Simulation summary

LaP2Pt2Sr in P-3m1 by r2SCAN+SOC → N(E) within ~0.2 eV of E_F 0.206 states/eV per atom
BrLiO2Po in P2_1/m by HSEsol (remark: doubtful) → harmonic mean of the directional hole effective masses 2.417 mₑ
Hf5Ru6Ta in Immm, neutral hafnium-on-ruthenium antisite (next to 6 Hf, 6 Ru and 2 Ta), 24-site supercell, all Δμ = 0 relative to the elemental phases by DFT-PBEsol → formation energy E_f 2.18 eV
(001)-oriented Br6K2Ru surface in C2/m, film 11.8 angstroms in thickness by r2SCAN+D3(BJ) → E_surf 0.17 J m-2